Calculated properties

[r²SCAN] rhombohedral NiCu3Ga4Al4 (#160): net spin moment = 0.00 μB per atom